First-principles data

Q: What does HSE06 give for Hg3SnF6 (P21/c)?
A: The computed min. direct gap is 3.51 eV.

Task: estimate the r²SCAN+rVV10 result for PbBiO2Cl (Cmcm).
Answer: formation energy -1.5 eV/atom

Q: What does r²SCAN+rVV10 give for SrHfN2 (P63/mmc)?
A: The D_calc is 8.69 g/cc and the cohesive energy (E_coh) is 6.24 eV/atom.

Task: estimate the r²SCAN+D4 result for Cu3Ga3Se4Br4 (I222).
Answer: electron effective mass m* 0.23 m0

Q: What does r2SCAN give for Ag2BaGeSe4 (I222)?
A: The magnetic moment is 0.0 μB/atom.

Task: estimate the r2SCAN result for Li11Ge2Si2 (C2/m).
Answer: D_calc 2.10 g/cc, energy relative to competing phases 28 meV/atom, cohesive energy (E_coh) 2.60 eV/atom and density of states at the Fermi level 0.19 per eV per atom

Task: estimate the r²SCAN+D4 result for SbPS4 (C2).
Answer: formation energy -0.3 eV/atom

Q: What does r2SCAN give for ZrO(SO4) (P4/nmm)?
A: The formation energy is -2.4 eV/atom.

Q: What does r²SCAN+rVV10 give for K2TeS2 (Cmc21)?
A: The wavenumber of the lowest optical phonon at the Γ point is 70 cm⁻¹ and the top of the phonon spectrum at Γ with the LO–TO correction applied is 342 cm⁻¹.

Q: What does Boltzmann equation in r²SCAN, with Ge's mass set to 195.1 give for pyrochlore Y2Ge2O7 (temperature: 300, grain: 20, mass of: Ge, mass: 195.1)?
A: The coherence fraction κ_C/(κ_P + κ_C) at 300 K from r2SCAN BTE calculations with one element's mass modified is 8 %, the four-phonon contribution to the total scattering rate of heat-carrying phonons at 300 K with one element's mass modified (BTE, r2SCAN) is 5 %, the Λ_50 at 300 K (phonon BTE, r2SCAN, mass of one element changed) is 59.1 nm and the average lattice thermal conductivity at 300 K for a grain size of 20 nm (BTE, r2SCAN, atomic mass of one element modified) is 3.01 W/(m K).

Task: estimate the r²SCAN+rVV10 result for ZrO(ClO2)2 (P4bm).
Answer: formation energy -1.1 eV/atom

Q: What does a calculation of effective masses (r²SCAN on HSE06's structure, without spin-orbit coupling) give for LiZn3SbSe2 (Imm2)?
A: The average hole effective mass is 0.39 m0, the electron density-of-states effective mass is 0.11 m0, the smallest principal value of the conduction-band effective mass tensor is 0.11 m0, the effective electron mass m_n* in the direction of largest mass is 0.13 m0, the CB to CB+1 separation ΔE at the CBM k-point is 1.66 eV and the DOS effective mass m_d* for holes is 1.37 m0.

Q: What does r2SCAN give for LaNiGe2Si (Imm2)?
A: The formation energy is -0.6 eV/atom.

Q: What does r²SCAN+rVV10 give for AgSbS2 (Cmc21)?
A: The ε(0) is 23.

Task: estimate the r2SCAN result for Nb2C (P-3m1).
Answer: formation energy -0.6 eV/atom
Experimentally, Nb2C (phase not stated) has a formation enthalpy of -186.3 kJ/mol (298 K).

Task: estimate the r²SCAN, with a core hole result for NdAuAs2 (Pnma) (element: Au).
Answer: average Au 4f7/2 core-electron binding energy (CEBE) in the core-hole approach 84.30 eV and range of Au 4f7/2 core-level binding energies across sites 0.00 eV

Q: What does an optimally tuned hybrid (PBE-based) give for BaSn2O3 (R-3m)?
A: The short-range HFX fraction α_SR (tuned) is 37.2 % and the Wannier function spread (tuning orbital) is 3.97 Å².

Task: estimate the r2SCAN result for GaAl4Sb5O20 (I41md).
Answer: electron density-of-states effective mass 0.31 m0, smallest principal value of the conduction-band effective mass tensor 0.29 m0, effective electron mass m_n* in the direction of largest mass 0.34 m0, CB to CB+1 separation ΔE at the CBM k-point 1.44 eV, DOS effective mass m_d* for holes 1.47 m0 and m_h* along the lightest direction 1.35 m0

Q: What does r²SCAN+rVV10 give for rutile-type ZrO2 (P42/mnm)?
A: The magnetic moment is 0.0 μB/atom.

Task: estimate the r²SCAN+rVV10 result for Cs2SnP2O7 (P4bm).
Answer: D_calc 4.23 g/cc, energy relative to competing phases 5 meV/atom and cohesive energy (E_coh) 5.01 eV/atom

Q: What does r2SCAN give for Zr2NH (P3m1)?
A: The average volume per atom is 13 Å^3/atom.

Task: estimate the r²SCAN+rVV10 result for ZnIn2SeS2 (P3m1) (remark: or more).
Answer: hole effective mass in the heaviest direction 50 m0

Task: estimate the anisotropic Eliashberg theory in r²SCAN result for Y3Sc6Tl2PbC3 (P-3m1).
Answer: superconducting transition temperature from anisotropic Eliashberg theory with the r2SCAN functional 0.0 K

Task: estimate the r²SCAN+rVV10 result for orthorhombic Cs2MoO4.
Answer: magnetic moment 0.0 μB/atom

Task: estimate the vdW-DF3-opt2 result for GaOI (Pca21).
Answer: average volume per atom 24 Å^3/atom

Q: What does DD-r²SCANH with spin-orbit coupling give for double perovskite Cs2NaBiCl6?
A: The minimum direct energy gap less the fundamental gap with the dielectric-dependent hybrid DD-r²SCANH is 0.35 eV.

Q: What does r²SCAN+rVV10 give for BeSnF6 (P21/c)?
A: The D_calc is 3.73 g/cc and the cohesive energy (E_coh) is 4.53 eV/atom.

Q: What does isotropic Eliashberg theory in PBEsol give for AcThBiSb (R3m)?
A: The T_c (isotropic Migdal–Eliashberg) is 0.0 K.

Q: What does G0W0@r²SCAN (with r²SCAN's spin-orbit coupling added) give for CsSnIBr2 (Pmc21)?
A: The computed spin-orbit-corrected G0W0 minimum direct gap is 1.91 eV and the smallest vertical gap minus band gap by single-shot GW including spin-orbit effects is 0.00 eV.

Task: estimate the r2SCAN result for SrHg (Pm-3m).
Answer: D_calc 7.66 g/cc, energy relative to competing phases -55 meV/atom, cohesive energy (E_coh) 1.71 eV/atom and density of states at the Fermi level 0.62 per eV per atom

Q: What does r²SCAN+rVV10 give for Hf2BCl2 (R-3m)?
A: The average volume per atom is 19 Å^3/atom.

Q: What does r2SCAN give for GaPO3 (P21)?
A: The magnetic moment is 0.0 μB/atom.